First-principles data

Q: What does BLYP give for LaRuNAs [P4/nmm]?
A: The D(E) averaged from about 0.2 eV below to about 0.2 eV above EF is 0.388 states/eV per atom.

Q: What does LDA give for a (001) film of In1 Rh2 Ta2 (~8 Å thick, indexed on the ordered crystal's axes, outermost Ta replaced by Nb)?
A: The E_vac − EF is 3.84 eV.

Q: What does PBEsol give for the (110) surface plane of Au1 Cu1 Sn1 [F-43m] (10.7 Å thick) (remark: doubtful)?
A: The D(E) averaged from about 0.2 eV below to about 0.2 eV above EF is 0.396 states/eV per atom.

Task: estimate the LDA result for the (010) surface plane of Fe1 Ge1 Mn1 [Pmmn] (5.7 Å thick).
Answer: E_vac − EF 4.78 eV

Task: estimate the r2SCAN result for Al1 Ba1 Ga1 Se4 [P4/nbm].
Answer: calculated density 4.450 g/cm^3, mean nearest-neighbour distance 2.549 Å, lattice parameter along the a axis 8.117 Å, lattice parameter c 6.229 Å and Se–neighbour distance averaged over the 2 closest atoms 2.413 Å

Q: What does r2SCAN give for a sheet of Bi1 Sb3 Se4 Te2?
A: The CBM depth below vacuum is 4.70 eV.

Task: estimate the r2SCAN+SOC result for the (110) surface plane of Ir1 Pt8 [I4/mmm] (17.6 Å thick) (remark: doubtful: it includes the strain energy of another functional's geometry).
Answer: surface energy σ 1.98 J m⁻²

Q: What does r2SCAN give for Mg1 Ni4 Pt4 [I4/mmm] (remark: doubtful)?
A: The bulk elastic modulus is 194 GPa.

Task: estimate the r2SCAN+SOC result for Pd substituting for Cu in RuIrCuAl [P4mm] (1 in 8).
Answer: D(E) averaged from about 0.4 eV below to about 0.4 eV above EF 0.679 states/eV per atom

Task: estimate the r2SCAN+D4+SOC result for the (010) surface of MgCdTe2 [C2/m] (10.5 Å film) (remark: doubtful: it includes the strain energy of another functional's geometry).
Answer: surface energy σ 0.59 J m⁻²

Task: estimate the r2SCAN result for As1 Ca1 O8 P1 Zr1 [Cm].
Answer: bulk elastic modulus 65 GPa

Task: estimate the r2SCAN result for Mg2Si [Pnma].
Answer: theoretical bandgap energy 0.00 eV
When Mg2Si (antifluorite, Fm-3m) is measured, the band gap is 0.77 eV (0 K, indirect).

Task: estimate the r2SCAN result for a substitutional Ga impurity at the Al site (13-fold site) in Al16 Pt7 Ti6 [Fm-3m] (1 of 16 replaced).
Answer: lattice parameter along the a axis 12.16 Å, mean dopant–neighbour distance over the 13 closest atoms 2.882 Å and volumetric strain based on volume per atom 0.126 %

Task: estimate the vdW-DF-cx result for the (001) surface plane of Cu2 Pd1 [I4/mmm] (17.8 Å thick).
Answer: E_vac − EF 4.21 eV

Q: What does PBEsol give for a neutral Sn vacancy defect in Ga1 Mg1 N3 Sn1 [Cc] (supercell of 36 atoms)?
A: The theoretical occupied-unoccupied gap is 0.000 eV.

Task: estimate the PBEsol result for the (110) surface plane of Ga1 Ni1 Pt1 Rh1 [F-43m] (6.3 Å thick).
Answer: D(E) averaged from about 0.2 eV below to about 0.2 eV above EF 1.091 states/eV per atom, degree of spin polarisation around EF -48.49 % and highest spin moment of any atom 0.769 μB